Within r2SCAN+rVV10, Ag1 Cu1 Ge1 Hg1 Te4(102) surface (space group I-4, no. 82) is found to have a surface energy of 0.42 J/m². Within r2SCAN, CaMgSb2 (space group Pnma) is found to have a shear modulus of 27 GPa and a Young's modulus of 66 GPa. zinc-blende GaN (space group F-43m) was studied in r2SCAN+rVV10, where its lattice thermal conductivity along a at 300 K by the Boltzmann equation in r2SCAN equals 234.01 W/(m K), its lattice thermal conductivity along b at 300 K by the Boltzmann equation in r2SCAN equals 234.01 W/(m K), its lattice thermal conductivity along c at 300 K by the Boltzmann equation in r2SCAN equals 234.01 W/(m K), its free path beyond which half of the heat is carried at 300 K by the Boltzmann equation in r2SCAN equals 293.2 nm, its mean lattice thermal conductivity with one isotope of each element at 300 K by the Boltzmann equation in r2SCAN equals 334.42 W/(m K) and its share of the heat-carrying phonons' scattering that is by four-phonon collisions at 300 K by the Boltzmann equation in r2SCAN equals 6.0 %. Experiment gives GaN (P63mc) a thermal conductivity of 2 W/(cm K) (single crystal, 1e+18 carriers per cm³, in the basal plane, 298 K, n-type, laser flash) and a thermal conductivity of 2 W/(cm K) (single crystal, 1e+18 carriers per cm³, along c, 298 K, n-type, laser flash). Ag1 In1 S4 Zn2 (space group I-42m, no. 121) was studied in HSE06, where its electronic permittivity equals 5.50, its lowest optical vibration at Γ equals 60 cm⁻¹ and its highest vibration at Γ, with the longitudinal shift equals 358 cm⁻¹.